Calculated properties

MnFeP2Se6, ultrathin sheet; GGA-PBE; max. atomic spin moment ms 4.130 μB
MgCd3S2Se2 (space group Cm), -3% biaxial strain in the (001) plane, other dimensions held; GGA-PBEsol; average distance from each atom to its closest neighbor 2.476 Å; shortest bond length from S to its first coordination sphere 2.425 Å; largest S–ligand distance in the first coordination shell 2.511 Å
body-centered cubic Pt; GFN1-xTB (tight binding); structural energy difference ΔE relative to the fcc phase 12.15 meV atom⁻¹
TiCr3Al2C2 (space group P3m1, trigonal), +1.12% shear deformation between [1-100] and [11-20]; GGA-PBEsol; DOS near EF (about ±0.2 eV) 0.596 states/eV per atom; ΔE vs. the undeformed cell 0.623 meV atom⁻¹; shear stress 1.555 GPa
Ti3Nb (space group Amm2, orthorhombic); GGA-PBE; mean atomic volume 17.6 Å³/atom
SrGeSe3 (space group R32, rhombohedral); PW91 (remark: doubtful: it includes the strain energy of another functional's geometry); heat of formation -0.77 eV/atom
BaCu2SnSe4 (space group Ama2, orthorhombic), -2.4% biaxial (100) strain at constant perpendicular cell length; GGA-PBE; ΔE vs. the undeformed cell 7.917 meV atom⁻¹
BiMn2SbO6 (space group R3, rhombohedral); LDA (remark: doubtful: it includes the strain energy of another functional's geometry); heat of formation -1.58 eV/atom
YScTaNbO8 (space group P2, monoclinic); MACE-MPA-0 (machine-learned potential); heat of formation -3.30 eV/atom
CaSc2SnO6 (space group R-3, rhombohedral); HSE06; calculated VBM–CBM gap 5.45 eV
H4CoO2BrCl (space group Cm, monoclinic), collinear AFM, moments changing sign from one (001) plane to the next; GGA-PBE; net spin moment 0.00 μB/atom
AuCl, ultrathin sheet, keeping the AuBr lattice; revPBE+D3(BJ); hole eff. mass (directional harmonic avg.) 0.428 mₑ
Tb2Co3Ge5 (space group C2/c, monoclinic); GGA-PBE; heat of formation -0.59 eV/atom
Ca2PbHf3O9 (space group P4/mmm); GGA-PBE; hole eff. mass (directional harmonic avg.) 1.681 mₑ
Sc3AlN4 (space group C2/m, monoclinic); GGA-PBE; lowest q = 0 optical phonon frequency ν_opt (minus sign if imaginary) 182.2 cm^-1
InBAl2As4 (space group Pm, monoclinic); PET-OMat-S+D3(BJ) (machine-learned potential); mean atomic volume 21.5 Å³/atom
Mo2SeS3, ultrathin sheet, uniaxial strain of -2.4% parallel to the shortest primitive vector; GGA-PBEsol; hole eff. mass (directional harmonic avg.) 0.625 mₑ; ΔE vs. the undeformed cell 7.509 meV atom⁻¹; uniaxial membrane stress (negative in compression) -3.439 N/m
Ti5VC6 (space group C2/m, monoclinic); LDA; DOS near EF (about ±0.4 eV) 0.250 states/eV per atom
SrCo2Si2O8 (space group C2, monoclinic); PBE+U; net spin moment 0.61 μB/atom
MnFePtNi (space group Pmmm), -3% uniaxial strain along [100]; LDA; DOS near EF (about ±0.2 eV) 1.228 states/eV per atom; spin polarization P close to the Fermi level -32.10 %; max. atomic spin moment ms 3.096 μB
zinc-blende ZnS (space group F-43m, cubic); PBE+D4 (remark: doubtful: it includes the strain energy of another functional's geometry); heat of formation -0.95 eV/atom [measured: formation enthalpy = -205.98 kJ/mol, or -1.0674 eV/atom (sphalerite, 298.15 K)]
CdZnTe2 (space group R3m, rhombohedral); GGA-PBEsol; heat of formation -0.37 eV/atom
InBN2 (space group Cm); rev-vdW-DF2; DOS near EF (about ±0.4 eV) 0.074 states/eV per atom
Hg2SSe (space group R-3m, rhombohedral); MACE-MPA-0 (machine-learned potential) (remark: doubtful: it includes the strain energy of another functional's geometry); structural energy difference relative to the Amm2 form -63.60 meV atom⁻¹